crystal, symmetry, method, bulk elastic modulus [GPa]
rhombohedral ordered In0.8Al0.2N, R3m, MACE-MPA-0 (machine-learned potential), 125
cubic WIr7, Fm-3m, BEEF-vdW, 331
cubic NaLaAuAs, F-43m, PET-OMat-S (machine-learned potential), 53
orthorhombic Li2TiSe3, Imm2, MACE-MPA-0 (machine-learned potential), 23
monoclinic Rb2Na2ThO4, C2/m, SevenNet-l3i5 (machine-learned potential), 39
orthorhombic Sc3Ti2GaCo6, Immm, PBEsol, 153
rhombohedral ordered Sn0.2Ge0.1Si0.7, R3m, PBEsol, 74
trigonal ordered Cs1.5Rb0.5NaAs, P3m1, PBEsol, 12
trigonal TaNbSi3C5, P3m1, PET-OMat-S (machine-learned potential), 190
tetragonal Li3Hg2In3Te8, P-4, PBEsol, 29
rhombohedral CdGaSbSe, R3m, PET-OMAD-S (machine-learned potential), 48
rhombohedral HfZrCSe, R3m, SevenNet-0 (machine-learned potential), 139
cubic MgHfNi4, F-43m, PBEsol, 174
tetragonal NaAlSnS4, I-4, SevenNet-l3i5 (machine-learned potential), 22
CdRh2Al, Fm-3m, PET-OMAD-S (machine-learned potential), 181
rhombohedral ordered Na0.5Cs0.5SrCl3, R3, PET-OMAD-S (machine-learned potential), 21